Computed values

Pb2In2S3Po2 (P-3m1) / LDA / average DOS within approximately ±0.2 eV of the Fermi level: 0.129 states/eV per atom
Sn2Te3 (R-3m), (0001)-plane biaxial strain: +2.4% / r²SCAN / average DOS within approximately ±0.2 eV of the Fermi level: 0.483 states/eV per atom
LaAlO (P4/nmm) / HSE06 / average DOS within approximately ±0.2 eV of the Fermi level: 0.387 states/eV per atom
SbGaH6 (Fm-3m) / r²SCAN / average DOS within approximately ±0.2 eV of the Fermi level: 0.109 states/eV per atom